DFT results

When an ordered monolayer of the thiol C6H6S (R-SH → RS* + H*, R = phenyl, H* on a surface anion) on clean α-Al2O3(1-102) surface (areal density 2.74 nm⁻², 2-molecule supercell) is calculated with optB88-vdW on rev-vdW-DF2 geometries (remark: not checked against measurements), the energy change per molecule on reaction of the gas with the uncoated surface (negative if energy is released) is -2.02 eV. We ran ωB97M-V/SMD//B3LYP-D4 on the aqueous cleavage of the Ge-Ge bond of GeH2(GeH3)-GeH3 (a cluster model of germanium) by F⁻ (2 further explicit waters, etchant at 1 mol/L, direct path with no adduct) (remark: this method missed its lab check; the change with temperature is unreliable; ωB97M-V's barriers for Ge and SiGe are far above those from measured etch rates) and found that its Δ‡G at 80 °C (greatest increase from the reactants or any preceding local minimum) is 150.8 kJ/mol and its log10 k (Eyring, per bond, k in s⁻¹, 80 °C, 1 M etchant) is -9.4. When the Se-As pair (Se(Si)–As(Si)) in diamond cubic Si (charge 0, spin 1/2, about C3v symmetry, nucleus: Si with 4 Si at 2.36 Å, 5.81 Å from the atom with the most spin, mean of 6 alike) is calculated with PBEsol on HSE06 geometries (remark: probably depends on the cell's size; the isotropic part lacks core polarization), the ²⁹Si Fermi contact term is -19.7 MHz and the axial component b of the ²⁹Si hyperfine tensor (A∥ = a + 2b) is -0.36 MHz. We ran HSE06 on an Ir atom occupying a Si lattice site (Ir(Si)) in 4H-SiC (4H polytype, charge -2, spin 3/2, on the hexagonal site of Si, about C3v symmetry, nucleus: Si with 4 C at 1.83 to 1.90 Å, 3.07 Å from the atom with the most spin, mean of 6 alike) and found that its local spin population from Voronoi analysis is 0.047 electrons, its l = 0 projected spin population in the atom's PAW sphere is 0.002 electrons, its N_p↑ − N_p↓ in the atom's PAW sphere is 0.002 electrons and its d-orbital spin population in the atom's PAW sphere is 0.013 electrons. We ran r2SCAN molecular dynamics on the recoil ejection of ZnCl from the surface of initially bare amorphous InGaZnO4, then modified (added HCl: 6.0 per nm²) (kick along the outward normal to the group ZnCl as a whole, which has 1 Zn-O and 2 Zn-Cl bonds to the surface and whose Zn lies 1.76 Å below the highest atom, 1.16 nm² cell at 0 K, one trajectory after a recoil of 4.814 eV, the departing fragment being the kicked atoms with any ligands that hung on them, less any that have broken away) (remark: may be off, as the trajectory didn't conserve energy well; a learned potential made the glass) and found that its kinetic energy associated with the fragment's normal velocity at 17.8 fs is 4.23 eV, its kinetic energy associated with the fragment's normal velocity at 35.8 fs is 3.55 eV, its kinetic energy associated with the fragment's normal velocity at 55.3 fs is 2.92 eV, its kinetic energy associated with the fragment's normal velocity at 79.3 fs is 2.16 eV, its kinetic energy associated with the fragment's normal velocity at 106.3 fs is 1.42 eV and its kinetic energy associated with the fragment's normal velocity at 139.3 fs is 0.99 eV. When a freestanding 1.13 nm (10-11) film of NbSi2 (space group P6_222) ([1-210] transport at 300 K, 29-atomic-layer slab with two Si-terminated surfaces, each cleaved 0.67 Å above the underlying Si layer) is calculated with PBEsol on rescaled r2SCAN geometries (remark: not checked against measurements; partly reconstructed from the ideal cut), the width-normalized ballistic conductance is 2.35 G₀/nm, the ballistic conductance per unit area is 0.161 ×10¹⁵ S/m², the ballistic G/A as a fraction of the bulk value is 0.448 and the σ/σ_bulk in the constant relaxation time approximation with τ = τ_bulk is 0.227. We ran r2SCAN on an interstitial Au atom (Au(i)) in c-BP and found that its Bader charge on Au for defect charge state q = +1 is -0.38 e, its Bader charge on Au for defect charge state q = 0 is -0.42 e and its Bader charge on Au for defect charge state q = -1 is -0.58 e. We ran LAK on r2SCAN geometries on an O atom (bonded to 3 In and 1 Ga; 3.86 Å from the defect) at interstitial H (charge +1; as a hydroxyl; nearest metals Ga at 2.5 Å, In at 2.7 Å, Zn at 2.8 Å, Ga at 3.1 Å and In at 3.1 Å) in amorphous In-Ga-Zn oxide (In:Ga:Zn = 3:2:1) (remark: such values missed their lab check; a learned potential made the glass; includes a lasting rearrangement of the glass) and found that its oxygen-17 quadrupolar coupling C_Q is 2.98 MHz. When a Zn atom (with a share of the trapped electrons; neighbours O at 1.89, 1.98 and 2.27 Å; nearest metal Ga at 2.33 Å; 1.76 Å from the defect) at an O vacancy with one H 3.9 Å away (charge -1; as H on metal; the missing O was bonded to 2 In and 1 Zn; the metals nearest to the vacant site are Ga at 1.1 Å, Zn at 1.8 Å, Zn at 2.0 Å, In at 3.3 Å and Zn at 3.4 Å) in amorphous 3:1:1 indium-gallium-zinc oxide is calculated with r2SCAN (remark: a learned potential made the glass; it may ionize in a larger cell; metals trap two of the electrons, and in HSE06 such forms are almost never as stable as charge +1), the excess s-electron population in the atomic sphere over that of the same atom in the absence of the defect is 0.14. We ran r2SCAN on a Zn atom (bonded to 4 O; 3.83 Å from the defect) at interstitial H (charge +1; as a hydroxyl; nearest metals Zn at 2.5 Å, Ga at 2.5 Å, Zn at 2.5 Å, In at 2.7 Å and In at 2.7 Å) in amorphous 2:1:2 indium-gallium-zinc oxide (remark: such values missed their lab check; a learned potential made the glass; includes a lasting rearrangement of the glass) and found that its ⁶⁷Zn C_Q is -20.1 MHz and its asymmetry η_Q of the quadrupole coupling tensor is 0.79. We ran optB88-vdW//rev-vdW-DF2 on the reaction Sc(MeCp)3(g) + 1/3 Si3H8(g) → ScSi(s) + 3 cyclo[C(CH2)CHCHCHCH](g) + 17/6 H2(g) (remark: this method missed its lab check, putting depositions too far uphill) and found that its ΔE_rxn (electronic) is 5.42 eV, its thermodynamic driving force as ΔG of reaction at 200 °C, each gas at 1 bar is 2.00 eV, its thermodynamic driving force as ΔG of reaction at 300 °C, each gas at 1 bar is 1.40 eV and its thermodynamic driving force as ΔG of reaction at 400 °C, each gas at 1 bar is 0.80 eV. When the ligand transfer F* + Al(CH3)3 → CH3* + AlF(CH3)2, which hands CH3 to a top Zr atom (originally bonded to 6 F) on β-ZrF4(-111) (1.80 nm² cell) is calculated with HSE06-D3(BJ)//r2SCAN+rVV10 (remark: not checked against measurements), the energy of the most strongly bound state found relative to the separated reactants is -1.55 eV and the reaction energy from the most strongly bound state found to the separated products is 1.88 eV. We ran ωB97X-D3(BJ) on gas-phase protolytic ligand exchange between HfF4 and HN(CH3)2 forming Hf(N(CH3)2)F3 and HF and found that its Δ_rS(298 K, 1 bar) is -2.6 J/(mol K) and its ZPE correction to ΔH_rxn is -9.8 kJ/mol. When the Ti-Ca pair (Ti(Zr)–Ca(Zr)) in baddeleyite (ZrO2) (charge -1, spin 1/2, about C1 symmetry, nucleus: Zr with 7 O at 1.99 to 2.35 Å, 2.19 Å from the atom with the most spin) is calculated with DD-PBE0 on HSE06 geometries (remark: this charge is never the stable one; the isotropic part is numerically unsure by about 3 MHz; the isotropic part lacks core polarization), the a_iso(⁹¹Zr) is 12.2 MHz. When a free-standing (110) film of 10 cation layers cut from zinc blende (F-43m) ZnO (indexed on a 4.5 × 4.5 × 4.5 Å cell, 2×2 cell, with 6 H2O taken up on each face per 58 Å² cell) is calculated with r2SCAN+rVV10 (remark: not checked against measurements), the mean effective coordination number CN_eff for cation plane 1 from the top surface and its counterpart from the bottom surface is 4.8, the mean effective coordination number CN_eff for cation plane 2 from the top surface and its counterpart from the bottom surface is 4.0, the mean effective coordination number CN_eff for cation plane 3 from the top surface and its counterpart from the bottom surface is 4.0, the mean effective coordination number CN_eff for cation plane 4 from the top surface and its counterpart from the bottom surface is 4.0 and the mean effective coordination number CN_eff for cation plane 5 from the top surface and its counterpart from the bottom surface is 4.0. When a 5-layer stack of InSe in AbbA BccB AbbA CaaC AbbA stacking (sites lettered from the bottom, anions in capitals) is calculated with HSE06 on r2SCAN+rVV10 geometries (remark: not checked against measurements), the conduction band minimum at Γ relative to the top vacuum level is -4.451 eV, the CBM weight on layer 1 from the bottom is 14 %, the CBM weight on layer 2 from the bottom is 25 %, the CBM weight on layer 3 from the bottom is 27 %, the CBM weight on layer 4 from the bottom is 21 % and the CBM weight on layer 5 from the bottom is 12 %. When the reaction 1/4 [CuCl]4(g) + 1/4 B2H6(g) → Cu(s) + 1/2 BHCl2(g) + 1/2 H2(g) is calculated with RPBE//rev-vdW-DF2 (remark: this method missed its lab check, putting depositions too far uphill), the ΔE_rxn (electronic) is -0.25 eV, the thermodynamic driving force as ΔG of reaction at 200 °C, each gas at 1 bar is -0.56 eV, the thermodynamic driving force as ΔG of reaction at 300 °C, each gas at 1 bar is -0.61 eV and the thermodynamic driving force as ΔG of reaction at 400 °C, each gas at 1 bar is -0.67 eV. When interstitial C next to a vacancy of Os in OsSi (space group Pm-3m) is calculated with r2SCAN, the ΔV_rel, 216-site supercell is 4.3 Å3, the nearest defect atom–Si distance is 1.78 Å, the C defect to vacant-site-center distance is 2.12 Å and the net atomic charge of the C defect atom from Bader analysis is -2.06 e. When a C atom (bonded to 2 H and 2 C; 2.7 Å above the adsorbate-free surface's top heavy atom) of intact adsorbed Ru(EtCp)2 on bare cubic TaN(100), distorted (coverage 0.65 per nm²) is calculated with r2SCAN+rVV10 (remark: the thin slab distorts; the surface is metastable, as it has a lower form; a lower magnetic state wasn't used; partly dissociated, with a bond stretched by over 18%; a bond of the surface opens), the d_min(C–H) is 1.09 Å, the distance from C to its farthest bonded H neighbor is 1.11 Å, the d_min(C–C) is 1.49 Å and the longest C–C bond length is 1.53 Å. We ran B3LYP-D4/C-PCM with no outer waters on the [Cr(C5H7O2)(OH)(H2O)3]⁺ cation in water (octahedral, quartet, ligand bound by 2 carbonyl O; ligand, in any protonation state: acetylacetonate) and found that its bond length between chromium and the ligand's carbonyl O is 1.933 Å, its d(Cr–OH) is 1.875 Å, its shortest bond distance between chromium and an aqua ligand is 2.074 Å and its maximum Cr–O(water) bond length is 2.110 Å. When perovskite BaTiO3 with 1 Nd for Ba and 1 Al for Ti in 8 formula units (one quasi-random cell, stress-free, space group R3m) is calculated with r2SCAN+rVV10 (remark: not checked against measurements), the average bond length at the Al sites is 1.980 Å, the minimum Al bond distance d_min is 1.977 Å, the Al-site ECoN is 6, the greatest distance of any Al atom from its ideal site is 0.04 Å and the greatest distance of any O atom from its ideal site is 0.10 Å. When the reaction cyclo[CH(SiCl)CHCHCHCH]* → (Cp)* + SiCl* on Si-terminated Mo5Si3(110) is calculated with harmonic transition-state theory on optB88-vdW//rev-vdW-DF2 (remark: the same calculation in rev-vdW-DF2 missed its lab check on barriers), the log10 of the forward rate coefficient in s⁻¹ at 200 °C is 5.4, the log10 of the forward rate coefficient in s⁻¹ at 300 °C is 6.8, the log10 of the forward rate coefficient in s⁻¹ at 400 °C is 7.8 and the common logarithm of the rate constant of the back reaction in s⁻¹ per site, at 300 °C and unit coverages is 9.4. We ran optB86b-vdW on r2SCAN geometries on interstitial Sn in ZrB2 (space group P6/mmm) (remark: not checked against measurements; may not be converged with the cell's size; it pushes an atom of B off its site) and found that its Sn defect formation energy (reference: elemental bulk Sn) is 11.75 eV. When the type-B ledge (close-packed, with a triangular microfacet as its riser) on the (111)-oriented surface of Ni (space group Fm-3m) (vicinal model: unreconstructed (775), single-height steps, terrace width = 13.4 Å) is calculated with RPBE on rescaled PBEsol geometries (remark: the same calculation in r2SCAN+rVV10 missed its lab check), the ledge formation energy per edge repeat unit is 328 meV and the formation energy per unit length of step edge is 130.5 meV/Å. When the gas-phase reaction Zn(C2H5)2 → ZnH(C2H5) + C2H4 is calculated with RPBE//PBE0-D3(BJ) (remark: the same calculation in ωB97M-V missed its lab check on main-group barriers), the activation enthalpy at 298 K (one step) is 180.0 kJ/mol. We ran r2SCAN on r2SCAN+rVV10 geometries on a surface Hf atom (bonded to 6 O, and to C of the adsorbate; 1.2 Å below the adsorbate-free surface's top heavy atom) beside intact adsorbed CO on bare monoclinic HfO2(001) (coverage 0.95 per nm²) (remark: the surface is metastable, as it has a lower form; a bond of the surface opens) and found that its Bader effective charge of hafnium in the ground state is 2.55 e and its QTAIM charge of Hf in the presence of the core hole, including the hole's charge is 2.66 e. When an O atom (neighbours In at 2.12 Å (which has 5 O), In at 2.18 Å (5 O), In at 2.19 Å (5 O), In at 2.23 Å (6 O); 2.71 Å from the defect) at an O vacancy (charge +2; the missing O was bonded to 2 In, 1 Ga and 1 Zn; nearest metals In at 2.3 Å, In at 2.5 Å, Ga at 2.5 Å, Zn at 2.5 Å and In at 3.3 Å) in amorphous 1:2:1 indium-gallium-zinc oxide (broadened by 1 eV, energy scale aligned to the experimental peak of ZnO) is calculated with LAK with a full core hole on r2SCAN geometries (remark: such values missed their lab check; a learned potential made the glass), the O K-edge onset energy (σ = 0.25 Mb) is 531.26 eV, the center of mass of the O K-edge XAS spectrum between 528 and 548 eV is 538.13 eV, the E_peak (O K-edge XAS, peak 1 of 3) is 532.5 eV, the O K-edge absorption peak energy (2nd of 3 peaks) is 533.8 eV and the position of the 3rd of 3 oxygen K-edge X-ray absorption peaks is 541.1 eV. We ran HSE06 on r2SCAN+rVV10 geometries on flat-constrained layered hexagonal Zn0.67Mg0.33O with 2.08% S substitution on the anion sublattice (unstressed, disorder represented by a single Zn32Mg16O47S quasirandom cell) (remark: not checked against measurements) and found that its energy difference from the wurtzite phase, E − E_wurtzite is 82.6 meV per formula unit. We ran r2SCAN on an O atom (neighbours In at 2.07 Å (which has 5 O), In at 2.18 Å (6 O), In at 2.18 Å (6 O); 1.93 Å from the defect) at an O vacancy (charge +2; the missing O was bonded to 4 In; nearest metals In at 2.1 Å, In at 2.2 Å, In at 2.5 Å, In at 2.7 Å and In at 3.0 Å) in amorphous 10:1:1 indium-gallium-zinc oxide (remark: such values missed their lab check; a learned potential made the glass; includes a lasting rearrangement of the glass) and found that its oxygen-17 quadrupolar coupling C_Q is 4.22 MHz and its asymmetry η_Q of the quadrupole coupling tensor is 0.37. When CH2OH* on PF3-precovered Ir(111), 2.9 PF3 nm⁻² (1.03 nm² of surface per periodic cell) is calculated with optB88-vdW//rev-vdW-DF2 (remark: the same calculation in rev-vdW-DF2 missed its lab check on clean surfaces), the formation energy referenced to gas-phase CH4, H2O and H2 is 0.64 eV and the adsorption energy relative to that on the clean surface (positive = destabilized) is -0.09 eV. When SiH4 adsorbed on Si-terminated IrSi(011) (axes b < a < c) precovered with 2.5 CH2CHCH2 per nm² (1.57 nm² of surface per periodic cell) is calculated with rev-vdW-DF2, the internal Si-H bond length of the adsorbate is 1.49 Å. We ran harmonic transition-state theory on RPBE//rev-vdW-DF2 on the reaction NiCp(NO)* → Ni(NO)* + (Cp)* on Si-terminated NiSi2(111) precovered with 5.2 CH3 per nm² (1.15 nm² of surface per periodic cell) (remark: may be too fast, as any rise to the separated fragments isn't counted; the reactant is unbound in this method, so this means little) and found that its log10 of the forward rate coefficient in s⁻¹ at 200 °C is 0.3, its log10 of the forward rate coefficient in s⁻¹ at 300 °C is 2.6 and its log10 of the forward rate coefficient in s⁻¹ at 400 °C is 4.2.